[r²SCAN] Sc2TiSnN (P4/mmm, No. 123): resistivity times mean free path along worst axis = 36.5 ×10⁻¹⁶ Ω m²
[r²SCAN] Y3AgIn2 (P-3m1): resistivity times mean free path along worst axis = 35.8 ×10⁻¹⁶ Ω m²
[r²SCAN] Fe2Rh3Cu (P-3m1): resistivity times mean free path along worst axis = 15.0 ×10⁻¹⁶ Ω m², spin polarisation of current = 65 %
[r²SCAN] MnRhAu2 (P4/mmm, No. 123): resistivity times mean free path along worst axis = 12.6 ×10⁻¹⁶ Ω m²
[r²SCAN] Sc2Ru4Ga3 (C2/m): resistivity times mean free path along worst axis = 34.1 ×10⁻¹⁶ Ω m²
[r²SCAN] Sc4AuGeO (Cmcm): resistivity times mean free path along worst axis = 62.3 ×10⁻¹⁶ Ω m²
[r²SCAN] BaPt5Au7 (Imm2, No. 44): resistivity times mean free path along worst axis = 20.1 ×10⁻¹⁶ Ω m²
[r²SCAN] SrCaGe4 (Immm, No. 71): resistivity times mean free path along worst axis = 29.1 ×10⁻¹⁶ Ω m²
[r²SCAN] MgAg2ZnAl (P3m1): resistivity times mean free path along worst axis = 12.8 ×10⁻¹⁶ Ω m²
[r²SCAN] YAgIn (P-62m, No. 189): resistivity times mean free path along worst axis = 51.7 ×10⁻¹⁶ Ω m²
[r²SCAN] Hf3Cu2Al4 (C2/m, No. 12): resistivity times mean free path along worst axis = 23.7 ×10⁻¹⁶ Ω m²
[r²SCAN] NbPt3 (Pmmn): resistivity times mean free path along worst axis = 26.3 ×10⁻¹⁶ Ω m²
[r²SCAN] La9In2Al (P4/mmm, No. 123): resistivity times mean free path along worst axis = 16.4 ×10⁻¹⁶ Ω m², spin polarisation of current = -1 %
[r²SCAN] Au2ZnAl (Cm, No. 8): resistivity times mean free path along worst axis = 19.2 ×10⁻¹⁶ Ω m²
[r²SCAN] MgAg4Ga3 (C2/m, No. 12): resistivity times mean free path along worst axis = 14.0 ×10⁻¹⁶ Ω m²
[r²SCAN] Ca2Au3GaGe4 (P-4m2, No. 115): resistivity times mean free path along worst axis = 48.8 ×10⁻¹⁶ Ω m²
[r²SCAN] Sr2Ni4Sn3Ge (P-4m2, No. 115): resistivity times mean free path along worst axis = 33.3 ×10⁻¹⁶ Ω m²
[r²SCAN] Ba3CoC4 (C2/m, No. 12): resistivity times mean free path along worst axis = 86.4 ×10⁻¹⁶ Ω m²
[r²SCAN] La2Zn5Si3 (P4mm, No. 99): resistivity times mean free path along worst axis = 43.8 ×10⁻¹⁶ Ω m²
[r²SCAN] FePd4Au3 (P4/mmm): resistivity times mean free path along worst axis = 18.9 ×10⁻¹⁶ Ω m², spin polarisation of current = 57 %
[r²SCAN] La2IrZnC (P4/mmm): resistivity times mean free path along worst axis = 16.7 ×10⁻¹⁶ Ω m²
[r²SCAN] CaAu2Al5 (Immm, No. 71): resistivity times mean free path along worst axis = 21.4 ×10⁻¹⁶ Ω m²
[r²SCAN] Zn6Ga2Al (C2/m, No. 12): resistivity times mean free path along worst axis = 12.7 ×10⁻¹⁶ Ω m²
[r²SCAN] La5Ni2Te (I4/mcm): resistivity times mean free path along worst axis = 28.9 ×10⁻¹⁶ Ω m²
[r²SCAN] Sc2ZrZn (Imm2): resistivity times mean free path along worst axis = 19.3 ×10⁻¹⁶ Ω m²
[r²SCAN] Mg8AuAl2 (Immm, No. 71): resistivity times mean free path along worst axis = 16.3 ×10⁻¹⁶ Ω m²
[r²SCAN] MnFe2CoP2 (Pmc21, No. 26): resistivity times mean free path along worst axis = 70.4 ×10⁻¹⁶ Ω m², spin polarisation of current = 45 %
[r²SCAN] TiPd5Al4 (P4/mmm, No. 123): resistivity times mean free path along worst axis = 18.4 ×10⁻¹⁶ Ω m²
[r2SCAN+rVV10] RbHgSnTe3 (Cmcm, No. 63): resistivity times mean free path along worst axis = 84.6 ×10⁻¹⁶ Ω m²
[r2SCAN+rVV10] Ba6PdIn (C2/m, No. 12): resistivity times mean free path along worst axis = 67.2 ×10⁻¹⁶ Ω m², spin polarisation of current = -26 %
[r²SCAN] Ca4PdAg (C2/c): resistivity times mean free path along worst axis = 32.7 ×10⁻¹⁶ Ω m²
[r²SCAN] Sc2MnNiGa4 (Amm2): resistivity times mean free path along worst axis = 65.8 ×10⁻¹⁶ Ω m²